Calculated properties

- gaseous B(CF3)3, name: tris(trifluoromethyl)borane: G0W0@ωB97X-D3(BJ)//ωB97X-D3(BJ) (remark: not checked against measurements) EB of occupied level 6 (numbered from the HOMO, degenerate levels grouped) 20.3 eV, EB of occupied level 7 (numbered from the HOMO, degenerate levels grouped) 20.9 eV, EB of occupied level 8 (numbered from the HOMO, degenerate levels grouped) 21.1 eV, EB of occupied level 9 (numbered from the HOMO, degenerate levels grouped) 22.2 eV, EB of occupied level 10 (numbered from the HOMO, degenerate levels grouped) 24.3 eV, EB of occupied level 11 (numbered from the HOMO, degenerate levels grouped) 25.3 eV